Simulation summary

With DFT-PBEsol, we obtain for Ta2O5 [Cmmm] (remark: doubtful: it includes the strain energy of another functional's geometry) an energy relative to the Pmm2 structure of -30.26 meV/atom.
With SevenNet-l3i5 (machine-learned potential), we obtain for Pb2ZrTiO6 [P4mm] an energy relative to the Pmm2 structure of -8.65 meV/atom.